DFT results

DFT-PBEsol predicts that an As$_{O}$ center in a sheet of GeO (12.5% As doping) (remark: doubtful) has a work function of 4.67 eV. DFT (LDA) gives a (100)-oriented slab of PdAu$_{2}$Sn$_{6}$ (ca. 10 Å thick, in the ordered crystal's own setting, outermost Sn sites occupied by Ge) a work function of 4.66 eV. vdW-DF-C09 predicts that a (001) slab of HfCoGe (#62) (d$_{slab}$ = 10.7 Å) has a work function of 3.48 eV. HSE12s predicts that a (001) slab of Pt$_{6}$Ni$_{5}$P (#71) (d$_{slab}$ = 5.7 Å) (remark: doubtful: the run may have ended in a false, metastable or unconverged electronic or spin state) has a work function of 4.62 eV.